Calculated properties

Q: What does RPBE on r²SCAN geometries give for an extra Re atom in amorphous Ta36Si14N50 (relaxed from the largest voids, mean over sites) (remark: the same calculation in r2SCAN missed its lab check; a learned potential made the glass; the electronic state varies in some hops; the glass settled further at some sites; single hops understate the barrier to diffusion)?
A: The E$_{m}$ of the easiest single hop is 1.57 eV and the transition-state solution energy for the easiest hop, relative to bulk rhenium is 2.59 eV.

Q: What does r2SCAN meta-GGA give for an extra Hf atom in amorphous TiN (relaxed from the largest voids, mean over sites) (remark: this method missed its lab check; a learned potential made the glass; the glass settled further at some sites; single hops understate the barrier to diffusion)?
A: The E$_{m}$ of the easiest single hop is 1.96 eV and the transition-state solution energy for the easiest hop, relative to bulk hafnium is 1.09 eV.

Q: What does RPBE on r²SCAN geometries give for interstitial Au in amorphous Ru$_{50}$Ta$_{50}$ (atom relaxed after insertion at the largest voids, unweighted mean over sites) (remark: the same calculation in r2SCAN missed its lab check; a learned potential made the glass; single hops understate the barrier to diffusion)?
A: The E$_{m}$ of the easiest single hop is 1.34 eV.

Q: What does r2SCAN meta-GGA give for interstitial Ti in amorphous Ta$_{36}$Si$_{14}$N$_{50}$ (atom relaxed after insertion at the largest voids, unweighted mean over sites) (remark: this method missed its lab check; a learned potential made the glass; the glass settled further at some sites; single hops understate the barrier to diffusion)?
A: The E$_{m}$ of the easiest single hop is 1.72 eV and the transition-state solution energy for the easiest hop, relative to bulk titanium is 0.15 eV.

Task: estimate the RPBE on r²SCAN geometries result for interstitial Si in amorphous Ti$_{42}$C$_{17}$N$_{41}$ (atom relaxed after insertion at the largest voids, unweighted mean over sites) (remark: the same calculation in r2SCAN missed its lab check; a learned potential made the glass; some hops don't start from their lowest state; single hops understate the barrier to diffusion).
Answer: E$_{m}$ of the easiest single hop 0.95 eV and transition-state solution energy for the easiest hop, relative to bulk silicon 1.42 eV

Q: What does r2SCAN meta-GGA give for interstitial Ti in amorphous W$_{2}$N (atom relaxed after insertion at the largest voids, unweighted mean over sites) (remark: this method missed its lab check; a learned potential made the glass; other atoms move most in some hops; the glass settled further at some sites; a lower path may be missing; single hops understate the barrier to diffusion)?
A: The E$_{m}$ of the easiest single hop is 1.98 eV and the transition-state solution energy for the easiest hop, relative to bulk titanium is 0.19 eV.

Task: estimate the RPBE on r²SCAN geometries result for an extra W atom in amorphous TaN (relaxed from the largest voids, mean over sites) (remark: the same calculation in r2SCAN missed its lab check; a learned potential made the glass; other atoms move most in some hops; the glass settled further at some sites; some hops end in hardly any well; single hops understate the barrier to diffusion).
Answer: E$_{m}$ of the easiest single hop 1.83 eV and transition-state solution energy for the easiest hop, relative to bulk tungsten 3.18 eV

Q: What does r2SCAN meta-GGA give for interstitial Be in amorphous Ta$_{36}$Si$_{14}$N$_{50}$ (atom relaxed after insertion at the largest voids, unweighted mean over sites) (remark: this method missed its lab check; a learned potential made the glass; some hops end in hardly any well; the glass settled further at some sites; single hops understate the barrier to diffusion)?
A: The E$_{m}$ of the easiest single hop is 0.92 eV and the transition-state solution energy for the easiest hop, relative to bulk beryllium is 0.38 eV.

Q: What does r2SCAN meta-GGA give for interstitial Ru in amorphous Ti$_{42}$C$_{17}$N$_{41}$ (atom relaxed after insertion at the largest voids, unweighted mean over sites) (remark: this method missed its lab check; a learned potential made the glass; single hops understate the barrier to diffusion)?
A: The E$_{m}$ of the easiest single hop is 1.44 eV and the transition-state solution energy for the easiest hop, relative to bulk ruthenium is 2.16 eV.

Q: What does r2SCAN meta-GGA give for an extra Al atom in amorphous Ru50Zr50 (relaxed from the largest voids, mean over sites) (remark: this method missed its lab check; a learned potential made the glass; single hops understate the barrier to diffusion)?
A: The E$_{m}$ of the easiest single hop is 1.08 eV.

Task: estimate the RPBE on r²SCAN geometries result for interstitial Al in amorphous W$_{4}$N (atom relaxed after insertion at the largest voids, unweighted mean over sites) (remark: the same calculation in r2SCAN missed its lab check; a learned potential made the glass; other atoms move most in some hops; single hops understate the barrier to diffusion).
Answer: E$_{m}$ of the easiest single hop 1.18 eV and transition-state solution energy for the easiest hop, relative to bulk aluminum 1.83 eV

Q: What does PBEsol on r²SCAN geometries give for interstitial V in amorphous Ta$_{4}$N$_{5}$ (atom relaxed after insertion at the largest voids, unweighted mean over sites) (remark: the same calculation in r2SCAN missed its lab check; a learned potential made the glass; the electronic state varies in some hops; the glass settled further at some sites; single hops understate the barrier to diffusion)?
A: The E$_{m}$ of the easiest single hop is 1.08 eV and the transition-state solution energy for the easiest hop, relative to bulk vanadium is 0.60 eV.

Q: What does RPBE on r²SCAN geometries give for interstitial Bi in amorphous Ti$_{42}$C$_{17}$N$_{41}$ (atom relaxed after insertion at the largest voids, unweighted mean over sites) (remark: the same calculation in r2SCAN missed its lab check; a learned potential made the glass; the glass settled further at some sites; single hops understate the barrier to diffusion)?
A: The E$_{m}$ of the easiest single hop is 1.75 eV and the transition-state solution energy for the easiest hop, relative to bulk bismuth is 3.69 eV.

Task: estimate the PBEsol on r²SCAN geometries result for interstitial Ge in amorphous Ti$_{37}$Al$_{27}$C$_{36}$ (atom relaxed after insertion at the largest voids, unweighted mean over sites) (remark: the same calculation in r2SCAN missed its lab check; a learned potential made the glass; other atoms move most in some hops; single hops understate the barrier to diffusion).
Answer: E$_{m}$ of the easiest single hop 0.99 eV and transition-state solution energy for the easiest hop, relative to bulk germanium 1.20 eV

Q: What does r2SCAN meta-GGA give for interstitial Au in amorphous W$_{2}$N (atom relaxed after insertion at the largest voids, unweighted mean over sites) (remark: this method missed its lab check; a learned potential made the glass; other atoms move most in some hops; the glass settled further at some sites; single hops understate the barrier to diffusion)?
A: The E$_{m}$ of the easiest single hop is 2.42 eV and the transition-state solution energy for the easiest hop, relative to bulk gold is 2.76 eV.

Q: What does PBEsol on r²SCAN geometries give for an extra Ru atom in amorphous Ru80P20 (relaxed from the largest voids, mean over sites) (remark: the same calculation in r2SCAN missed its lab check; a learned potential made the glass; single hops understate the barrier to diffusion)?
A: The E$_{m}$ of the easiest single hop is 1.51 eV.

Q: What does RPBE on r²SCAN geometries give for interstitial Pd in amorphous Ta$_{50}$Si$_{20}$N$_{30}$ (atom relaxed after insertion at the largest voids, unweighted mean over sites) (remark: the same calculation in r2SCAN missed its lab check; a learned potential made the glass; the glass settled further at some sites; single hops understate the barrier to diffusion)?
A: The E$_{m}$ of the easiest single hop is 1.43 eV and the transition-state solution energy for the easiest hop, relative to bulk palladium is 1.25 eV.

Task: estimate the RPBE on r²SCAN geometries result for interstitial K in amorphous TaN (atom relaxed after insertion at the largest voids, unweighted mean over sites) (remark: the same calculation in r2SCAN missed its lab check; a learned potential made the glass; the glass settled further at some sites; other atoms move most in some hops; single hops understate the barrier to diffusion).
Answer: E$_{m}$ of the easiest single hop 2.43 eV and transition-state solution energy for the easiest hop, relative to bulk potassium 5.07 eV

Task: estimate the r2SCAN meta-GGA result for interstitial Ga in amorphous Ta$_{2}$N (atom relaxed after insertion at the largest voids, unweighted mean over sites) (remark: this method missed its lab check; a learned potential made the glass; other atoms move most in some hops; single hops understate the barrier to diffusion).
Answer: E$_{m}$ of the easiest single hop 2.48 eV and transition-state solution energy for the easiest hop, relative to bulk gallium 2.25 eV

Q: What does PBEsol on r²SCAN geometries give for interstitial Al in amorphous TiSi (atom relaxed after insertion at the largest voids, unweighted mean over sites) (remark: the same calculation in r2SCAN missed its lab check; a learned potential made the glass; other atoms move most in some hops; some hops don't start from their lowest state; single hops understate the barrier to diffusion)?
A: The E$_{m}$ of the easiest single hop is 1.00 eV and the transition-state solution energy for the easiest hop, relative to bulk aluminum is 1.59 eV.

Q: What does r2SCAN meta-GGA give for interstitial Cu in amorphous Ta$_{4}$N (atom relaxed after insertion at the largest voids, unweighted mean over sites) (remark: this method missed its lab check; a learned potential made the glass; single hops understate the barrier to diffusion)?
A: The E$_{m}$ of the easiest single hop is 2.12 eV and the transition-state solution energy for the easiest hop, relative to bulk copper is 1.87 eV.

Q: What does RPBE on r²SCAN geometries give for interstitial V in amorphous WN (atom relaxed after insertion at the largest voids, unweighted mean over sites) (remark: the same calculation in r2SCAN missed its lab check; a learned potential made the glass; single hops understate the barrier to diffusion)?
A: The E$_{m}$ of the easiest single hop is 1.29 eV and the transition-state solution energy for the easiest hop, relative to bulk vanadium is 0.53 eV.

Task: estimate the RPBE on r²SCAN geometries result for interstitial Cu in amorphous W$_{50}$Si$_{20}$N$_{30}$ (atom relaxed after insertion at the largest voids, unweighted mean over sites) (remark: the same calculation in r2SCAN missed its lab check; a learned potential made the glass; the glass settled further at some sites; other atoms move most in some hops; single hops understate the barrier to diffusion).
Answer: E$_{m}$ of the easiest single hop 0.93 eV and transition-state solution energy for the easiest hop, relative to bulk copper 1.73 eV

Task: estimate the r2SCAN meta-GGA result for interstitial Ru in amorphous W$_{36}$Si$_{14}$N$_{50}$ (atom relaxed after insertion at the largest voids, unweighted mean over sites) (remark: this method missed its lab check; a learned potential made the glass; the glass settled further at some sites; single hops understate the barrier to diffusion).
Answer: E$_{m}$ of the easiest single hop 1.05 eV and transition-state solution energy for the easiest hop, relative to bulk ruthenium 1.90 eV